r²SCAN's bands fitted to HSE06's (with spin-orbit coupling) gives Tl3AgTe2 (P21/c) (temperature: 300, bands: hse06, doping: 19) a signed HSE06+SOC energy gap of the underlying bands (negative = overlap) of 0.70 eV.

Meep, on r²SCAN predicts that Sr3Bi2V3O14 (P-1) has an ER of the wire-grid polarizer (WGP) at 365 nm of 1.1 dB and a wire-grid polarizer transmittance at 365 nm of 94 %.

DFT-PBEsol predicts that Hf2AlC MAX phase has a shear elastic modulus of 110 GPa and a Young's modulus E of 263 GPa.

r²SCAN+rVV10 gives the (11-3) facet of BaSr2Sn3O9 (C2) a surface energy γ of 1.5 J/m^2.

r²SCAN+rVV10 gives AgNb2Se4 (P3m1) a V/N of 21 Å3/atom.

DFT-r2SCAN gives CoRu3 (Pm-3m) a highest magnetic moment on any atom of 1.04 Bohr magnetons, a magnetization of 0.00 T, a Fermi-level spin polarization magnitude of 0.00 % and an energetic preference for ferromagnetism over the lowest-lying alternative ordering of -14 meV per magnetic atom.

DFT-r2SCAN predicts that K2NaAlP2 (Ibam) has a net spin moment of 0.0 μB per atom.

HSEsol gives Ca5Te4Se (I-4m2) a calculated minimum direct band gap of 3.15 eV, a calculated SOC-corrected band gap of 2.93 eV, a ρ_calc of 3.60 g cm⁻³ and a decomposition energy (negative if stable) of 288 meV per atom.

Measurements on Ca3N2 (Ia-3) find a formation enthalpy of -431 kJ/mol (single crystal, 298 K). r²SCAN+rVV10 predicts that Ca3N2 (Ia-3) has an enthalpy of formation of -1.0 eV/atom.

DFT-r2SCAN predicts that InGa2N3 (Cmc21) has a net spin moment of 0.0 μB per atom.

DFT-r2SCAN predicts that the (312) surface of TiVFe6 (P4/mmm) has a surface energy γ of 2.6 J/m^2.

DFT-r2SCAN predicts that YZr2N3 (I4/mmm) has an intrinsic resistivity at 300 K of 23 μΩ·cm.

phonons alone in r²SCAN, at 300 K gives Ti5VC6 (C2/m) a mean free path of conduction electrons at room temperature with the r2SCAN meta-GGA of 7.6 nm.

DFT-r2SCAN predicts that C15 CaAl2 has a net spin moment of 0.0 μB per atom.

DFT-r2SCAN predicts that alpha-zinc pyrovanadate has a ρ_calc of 3.95 g cm⁻³, a decomposition energy (negative if stable) of -20 meV per atom and a cohesion energy of 5.17 eV/atom.

r²SCAN+rVV10 predicts that AlSiO3 (P-31m) has a V/N of 11 Å3/atom.

DFT-r2SCAN predicts that the (11-1) facet of Ca2TbRuO6 (P21/c) has a surface energy γ of 1.3 J/m^2.

strained cells' levels (r²SCAN, without spin-orbit coupling) predicts that CaCu2S2 (P-3m1) has a deformation potential constant E_1 for electrons of 5.7 eV.

DFT-r2SCAN gives RaMg2(AsO4)2 (R-3) a shear elastic modulus of 47 GPa and a Young's modulus E of 114 GPa.

DFT-HSE06 gives CaPtTeO6 (P312) a calculated minimum direct band gap of 4.28 eV.

DFT-r2SCAN gives Ni3Sn-type lanthanum trialuminide (P63/mmc) a net spin moment of 0.0 μB per atom.

DFT-r2SCAN predicts that gallium vanadate (Cmcm) (temperature: 300) has a c-axis lattice thermal conductivity at room temperature from the Boltzmann transport equation with r2SCAN of 11.08 W/(m K).

HSEsol gives Cu2InAlSe2S2 (P1) a calculated band gap E_g of 1.8 eV.

r²SCAN+rVV10 gives the (103) facet of Sc2Si (Pnma) a surface energy γ of 1.7 J/m^2.